crystal  system  theory  remark  +1/0 trap level above the valence band edge of amorphous InGaZn4O7 [eV]  +1/-1 trap level above the valence band edge of amorphous InGaZn4O7 [eV]
interstitial H near the interface of amorphous Al2O3 on amorphous InGaZn4O7  4.5 Å into the amorphous Al2O3 from interface 1, bonded to 1 O at charge +1, bonded to 2 Al at charge -1  DFT-r2SCAN  one site in one model; one charge is only metastable; the same calculation in HSE06 missed its lab check  4.51  2.77